Calculated properties

Bi on Mg's site in MgZnSe2 in P-4m2 (an ordered alloy) was studied in DFT-HSE06 (remark: spin-orbit coupling matters here, and is left out; a lower state may be missing; a charge may not be stable; the host's gap may be too narrow), where its (0/-1) defect level above the top of the valence band equals 2.83 eV and its (0/-1) defect level below the bottom of the conduction band equals 0.11 eV. gaseous SnCl2(OiPr) (name: dichloro(isopropoxo)tin) was studied in binary-encounter-Bethe (BEB) theory on G0W0 levels//ωB97X-D3(BJ) (remark: not checked against measurements), where its electron energy at the ionization cross section maximum equals 71 eV. Within DFT-r2SCAN, a substitutional Os impurity at the Ga site (Os_Ga) in CuAu-I ordered InGaAs2 in #115 (In and Ga in alternate (001) planes (the real alloy is mostly random), charge +1, atom: In with 4 As at 2.62 to 2.68 Å, 4.2 Å from the defect) is found to have a QTAIM atomic charge of In in the ground state of 0.69 e and a Bader charge difference Δq of In (defective minus pristine crystal) of -0.02 e. Within PBEsol ΔSCF on r2SCAN+rVV10 geometries, a Hf atom (bonded to 4 Cl, and to 2 O of the surface) of intact adsorbed HfCl4 on Si(111) slab with every first-layer Si terminated by a single OH (coverage 0.87 per nm²) (remark: its lab check passed, but had no case like this; an idealized termination; its calibration, in a metal, may not carry over; less sure, as electrons probably drifted into a level that the hole pulls down; less sure for a transition metal in a compound) is found to have a BE(Hf 4f7/2) relative to E_vac of the surface prior to adsorption (single-line experimental calibration) of 21.45 eV. An O atom (bonded to 1 H at 0.99 Å, 1 Zn at 1.97 Å and 1 In at 2.16 Å; bonded to the added H; 6.3 Å into the amorphous InGaZn4O7 from the interface) at N on O's site with added H (charge +3; spin moment 1 μB; 5.8 Å into the amorphous InGaZn4O7 from the interface) in a stack of amorphous Al2O3 on amorphous InGaZn4O7 was studied in r2SCAN ΔSCF on HSE06 geometries (remark: atoms' shifts narrowly missed their lab check; one small model of the interface; the mean of any spin-split line; includes a wider rearrangement of the stack; atoms move off their sites), where its O 1s core-level shift with respect to the mean binding energy in the interior of a-InGaZn4O7 without the defect equals 1.81 eV. Within DD-r2SCAN, a N–Si defect pair (N_O–Si_La) in hexagonal La2O3 (in its lowest form at each charge) (remark: its two charges lie on unlike sites or axes; not checked against measurements) is found to have a (0/-2) defect level above the top of the valence band of 5.37 eV, a linear pressure coefficient of ε(0/-2) − E_VBM of 31 meV/GPa and a pressure derivative of the (0/-2) level depth below the conduction-band minimum of -28 meV/GPa. Within DD-r2SCAN, a Mg–vacancy defect pair (Mg_In–V_O) in c-In2O3 (on the In site with 6 O neighbours at a mean 2.19 Å, net spin 1 μB at charge +2 and 0 μB at charge +1, in a metastable form at charge +1) (remark: from an extrapolated curve; such values missed their lab check) is found to have a ΔE_rel at q = +2, initial geometry q = +1 of 1.03 eV and a mean number of phonons emitted (Huang–Rhys factor) on relaxing in charge state +2 from the charge +1 geometry of 32. A (01-11) slab of SiO2 in #152 (α-quartz structure, 16.7 Å slab, with a stepped cut in a cell of 7.31 × 9.83 Å at 110°, on one of the slab's two faces, for the O atom 0.94 Å below the outermost atom) was studied in DFT-r2SCAN (remark: the slab may have begun to change phase, so it may depend on the thickness; the clean faces are a reconstruction, which may need heat to form; may depend on the slab's thickness; the indices depend on the axes' setting, which may be turned 180° about c from the usual one), where its q_Bader equals -1.61 e and its closest O-Si contact equals 1.64 Å. A Zn atom (bonded to 5 O at 1.94 to 2.10 Å) in a-GaZnO (Ga:Zn = 1:2) (defect-free, quenched sample 3) was studied in HSE06 on r2SCAN geometries (remark: such values missed their lab check; a learned potential made the glass), where its ⁶⁷Zn quadrupole coupling constant (C_Q) equals 14.7 MHz. Within r2SCAN with half a core hole, an O atom (of a hydroxyl; neighbours In at 2.15 Å (which has 5 O), In at 2.19 Å (6 O); H at 0.972 Å; 0.97 Å from the defect) at interstitial H (charge +1; as a hydroxyl; nearest metals Zn at 2.6 Å, In at 2.6 Å, In at 2.7 Å, Ga at 3.4 Å and Ga at 3.4 Å) in a-InGaZnO4 (cooling rate 270 K/ps) (1 eV broadening, energy scale calibrated to ZnO's measured peak) (remark: not checked against measurements; a learned potential made the glass) is found to have a σ_peak (O K-edge absorption, 1st of 2 peaks) of 1.28 Mb and an O K-edge XAS peak cross-section (peak 2 of 2) of 0.43 Mb. Within DFT-r2SCAN, a near-interface Si dangling bond backbonded to 2 Si + 1 O, SiO2 on Si(001), model 3 (0.7 Å into the Si from interface 2, total charge 0, reaction: Si• + H2O → Si-OH + H) (remark: one path at one site in one model; the bonds that change differ from those named; the released atom ends up bonded, not free; only one step of a longer route, starting from an intermediate; not checked against measurements) is found to have an apparent activation energy relative to the separated neutral dangling bond and gas-phase H2O of 0.79 eV. Within DFT-r2SCAN, an O atom (of a hydroxyl; neighbours Zn at 2.06 Å (which has 4 O), In at 2.28 Å (6 O), In at 2.32 Å (5 O); H at 0.969 Å; 0.97 Å from the defect) at interstitial H (charge -1; as a hydroxyl; nearest metals Zn at 2.4 Å, In at 2.6 Å, In at 2.7 Å, In at 3.0 Å and In at 3.3 Å) in amorphous In-Ga-Zn oxide (In:Ga:Zn = 4:1:1) (remark: such values missed their lab check; a learned potential made the glass; metals trap two of the electrons, and in HSE06 such forms are almost never as stable as charge +1; includes a lasting rearrangement of the glass) is found to have an oxygen-17 quadrupolar coupling C_Q of -5.74 MHz and an EFG asymmetry parameter η of 0.84. Si-doped wurtzite AlN with Si on 6.25% of cation sites and charge-compensating vacancies on 2.08% of cation sites ((0001) film at +1% biaxial strain, one quasi-random Al44Si3N48 cell, uniform polarization reversal through the layered hexagonal structure) was studied in r2SCAN+rVV10, where its volume per cation site (TS) equals 18.44 Å^3, its c/a ratio at the transition state equals 1.395 and its calculated bandgap energy (at the transition state) equals 3.89 eV. Within DD-PBE0 on HSE06 geometries, a Si–Te defect pair (Si_Ga–Te_P) in zinc-blende GaP (charge +1, spin 1/2, about C3v symmetry, nucleus: P with 1 Si at 2.24 Å and 3 Ga at 2.37 to 2.39 Å, 2.24 Å from the atom with the most spin, mean of 3 alike) (remark: this charge is never the stable one; the isotropic part lacks core polarization) is found to have an A_iso(³¹P) of 202 MHz and a ³¹P anisotropic hyperfine coupling constant b (A∥ = a + 2b) of 5.91 MHz. the reaction (CH3)2NNH2* → N(CH3)2* + NH2* on Ru(0001) precovered with 2.9 tmm per nm² (1.02 nm² cell, tmm: trimethylenemethane) was studied in rev-vdW-DF2 (remark: this method missed its lab check on clean surfaces' barriers), where its activation energy from the adsorbed reactant equals 0.52 eV and its ΔEa,app (covered − clean), with gas-phase reference states equals 1.44 eV. Within DFT-r2SCAN, O vacancy in the vicinity of the a-In2O3/a-HfO2 interface (4.1 Å into the amorphous HfO2 from interface 1, at a site bonded to 4 Hf) (remark: one site in one model; one charge is only metastable; the defect moves or rebonds away from this site; a lower structure may be missing; the same calculation in HSE06 missed its lab check) is found to have a +2/0 CTL referenced to the VBM of amorphous In2O3 of 3.37 eV. Sr-substituted polar orthorhombic HfO2 with Sr on 6.25% of cation sites and 3.12% of the O sites vacant to compensate it ((111) film at +2% biaxial strain, one quasi-random Hf30Sr2O62 cell, lowest unconstrained path found for polarization reversal in 32 formula units) was studied in r2SCAN+rVV10 (remark: not checked against measurements; the polar phase is strongly distorted; the saddle is unconfirmed), where its ferroelectric switching barrier equals 36.4 meV per formula unit. Within DFT-PBEsol, a Bi adatom on Pd(100) is found to have a closest Pd separation at the diffusion saddle point (lowest-barrier hop) of 2.53 Å, a zTS − z_top(clean) for the lowest-barrier hop of 2.00 Å, a net Bader charge at the saddle point of the lowest-energy hopping path of 0.56 e and a magnitude of the adatom's Hirshfeld spin moment at the transition state of the lowest-barrier hop of 0.00 μ_B. Hg on Si's site in β-Si3N4 in P63/m (charge -3, spin 1/2, about Cs symmetry, nucleus: Hg with 3 N at 2.21 to 2.42 Å, part of the defect and with the most spin) was studied in DFT-HSE06 (remark: this charge is never the stable one), where its N↑ − N↓ in the atom's Voronoi cell equals 0.457 electrons, its local s-channel spin population (PAW-sphere projection) equals 0.262 electrons, its integrated p spin density inside the atomic PAW sphere equals 0.064 electrons and its d-orbital spin population in the atom's PAW sphere equals 0.002 electrons. Within HSE06-D3(BJ)//r2SCAN+rVV10, the reaction Hf(hfac)2* + F* + Hhfac(g) → Hf(hfac)3* + HF(g) at a top Hf atom (originally bonded to 6 F; already out on the surface, 6.3 Å from its lattice site) on fluorinated m-HfO2(-111) with 18.3 F/nm² (in a rebuilt form of the surface, 1.31 nm² cell) (remark: not checked against measurements; crowded by its periodic images; the surface has many rebuilt forms, and lower ones may exist; the surface is metastable, as it has a lower form) is found to have a reaction energy of the ligand uptake step of 0.69 eV. The etch step (*N)(*O)2Si(NH2) + HCl(g) → (*N)(*O)SiCl(NH2) + *OH (HCl breaking the Si-O back bond) on non-crystalline Si2N2O with functional groups at areal densities of 1.7 nm⁻² (NH2), 3.4 nm⁻² (OH) and 3.4 nm⁻² (NH) (at the Si that starts bonded to O at 1.63, O at 1.64, N at 1.71 and N at 1.72 Å, whose 1.63 Å bond breaks, 1.18 nm² cell) was studied in rev-vdW-DF2//r2SCAN+rVV10 (remark: r2SCAN+rVV10 missed its lab check on barriers; a higher saddle may lie on the way; its edge-sharing tetrahedra may be unusually reactive; one patch of a glass that a learned potential made; one site of one small amorphous model; the saddle covers only a later part of the step; the saddle covers only part of the step; the surface is metastable, as it has a lower form), where its ΔE‡_rev equals 0.25 eV. Within rev-vdW-DF2, Rh(cod)Cp adsorbed on Rh(100) (cod: 1,5-cyclooctadiene) is found to have a nearest surface Rh distance from adsorbate C of 2.16 Å, a r_max(Rh–C), adsorbate-internal bonds of 2.49 Å and a longest C–C bond in the adsorbed species of 1.54 Å. Within DFT-r2SCAN, a substitutional Ce impurity at the Al site (Ce_Al) in ScAl7N8 in #8 (an ordered alloy, on the 2a site with 4 N neighbours at a mean 1.91 Å) (remark: this charge state isn't settled) is found to have a dNN(Ce–N) at q = +2 of 2.13 Å and a displacement of Ce from the lattice site in charge state +2 of 0.17 Å. A loss peak (mostly the C-H stretch of CH3 bonded to C; the lower in wavenumber of 2 such) in the infrared difference spectrum (after less before, reacting groups only, field normal to the surface, 20 cm-1 line width) of the step Et* → CH2=CH2* + H* (earlier: Et is adsorbed alone) on clean Mo(110) surface (1.1 nm² cell) was studied in r2SCAN+rVV10 (remark: not checked against measurements; the product may have lower forms), where its loss of infrared intensity per cell, expressed as that of a single line of equal height equals 10 km/mol. Within DFT (LDA), HfO2 with the monoclinic P21/c structure, Mg acceptors on 6.25% of the cation sublattice, O-site vacancies (3.12%) providing charge compensation (clamped to the polar phase's (111) plane at -2% biaxial strain, in its own lowest orientation, one quasi-random Hf30Mg2O62 cell) (remark: not checked against measurements; the monoclinic phase is strongly distorted) is found to have a mean static dielectric constant at fixed strain of 22.3, a low-frequency clamped dielectric constant normal to the film, long axis at about 55° and twofold axis at about 55° to the normal, normal within its acute angle of 21.7, an orientationally averaged ε∞ of 4.88, a lowest principal static dielectric constant at constant strain of 17.0, an intermediate principal static dielectric constant (strain-clamped) of 20.3 and a greatest principal value of the static relative permittivity tensor at zero strain change of 29.6. Within r2SCAN + T-matrix and Boltzmann transport, a substitutional W impurity at the Ga site (W_Ga) in GaSb-I (charge +1, 2 unpaired electrons, no free-carrier scattering, 1e20 defects/cm³) (remark: this method missed its lab check on dopants that give free carriers; the defect's scattering is probably a little low; leaves out scattering by the defect's spin or reorientation) is found to have a defect contribution to the mean phonon scattering rate at 0.5 THz of 0.12 ns⁻¹, a defect contribution to the mean phonon scattering rate at 1 THz of 3.3 ns⁻¹, a defect contribution to the mean phonon scattering rate at 1.5 THz of 39 ns⁻¹, a defect contribution to the mean phonon scattering rate at 2 THz of 37 ns⁻¹ and a defect contribution to the mean phonon scattering rate at 3 THz of 10 ns⁻¹. the splitting of adsorbed SiHCl3 into adsorbed SiHCl2 and one chlorine adatom on Si-terminated NbSi2(10-12) with silicon predeposited at an areal density of 13.7 atoms/nm² (1.53 nm² cell) was studied in r2SCAN+rVV10//rev-vdW-DF2 (remark: not checked against measurements; the surface itself rearranges; the layer has a lower arrangement that the search missed), where its reaction energy for separately adsorbed reactants and products equals -1.20 eV. Within DD-r2SCAN, a N–H defect pair (N_O–H_i) in wurtzite ZnO in #186 (net spin 1 μB at charge +3 and 0 μB at charge +2) (remark: one charge is never the lowest (negative U); the pair isn't bound at some charges; such values missed their lab check) is found to have a ΔE_rel at q = +3, initial geometry q = +2 of 1.20 eV, a mean number of phonons emitted (Huang–Rhys factor) on relaxing in charge state +3 from the charge +2 geometry of 35, an effective vibrational quantum ħΩ at charge +3 along the generalized coordinate Q between charge states +3 and +2 of 31 meV, a ΔE_rel at q = +2, initial geometry q = +3 of 1.41 eV, a mean number of phonons emitted (Huang–Rhys factor) on relaxing in charge state +2 from the charge +3 geometry of 40 and an effective vibrational quantum ħΩ at charge +2 along the generalized coordinate Q between charge states +3 and +2 of 32 meV. gaseous YCp2Br⁺ (doublet, cation of: bromobis(cyclopentadienyl)yttrium) was studied in ωB97X-D3(BJ), where its highest Hirshfeld spin population on one cyclopentadienyl ligand equals 0.77 and its Hirshfeld atomic spin population of bromine equals 0.14. Within HSE06 on r2SCAN geometries, As on Al's site at the As core of the perfect 60° dislocation in AlAs in #216 (Burgers vector 1/2⟨110⟩, line along ⟨110⟩, glide plane (111), core structure: glide set, with a 5/7 ring and a single period, one defect per 16.1 Å of line) (remark: not checked against measurements) is found to have a most stable charge state at the dislocation core with the Fermi level at mid-gap of 2 e, an equilibrium charge state q in the bulk for EF = E_VBM + Eg/2 of 1 e, a bulk defect level (+2/+1) above Ev of 0.69 eV and a bulk defect level (+1/0) above Ev of 1.13 eV. oxygen interstitial near the interface between monoclinic HfO2(001) and amorphous SiO2 (5.2 Å into the amorphous SiO2 from interface 2, bonded to 1 O + 2 Si at charge +1, bonded to 2 Si at charge -2, Fermi level at the VBM of monoclinic HfO2, against O2 molecules) was studied in HISS (remark: one site in one model; the defect moves or rebonds away from this site; not converged with the cell's size; not checked against measurements), where its E_form(q = -2) equals 7.50 eV. Within DFT-r2SCAN, monoclinic (P21/c) Hf0.75Zr0.25O2 with Ga on 12.5% of the cation sites and compensating vacancies on 3.12% of the O sites (stress-free, one quasi-random Hf21Zr7Ga4O62 cell) is found to have a mean static dielectric constant at fixed strain of 18.3, a lowest principal static dielectric constant at constant strain of 15.3, an intermediate principal static dielectric constant (strain-clamped) of 18.7 and a greatest principal value of the static relative permittivity tensor at zero strain change of 20.8.